First-principles data

r2SCAN meta-GGA gives LaAu2GeSb [P4/nmm] (on the lattice of LaPd2GeSb) an average nearest-neighbor distance of 2.733 Å and an average distance from the Au site to the atoms in its nearest-neighbour shell of 2.606 Å.